AlAg (Pmma, no. 51), m/n superlattice, m = 3, n = 3; DFT-r2SCAN; average distance between Al and its 12 nearest neighbours 2.839 Å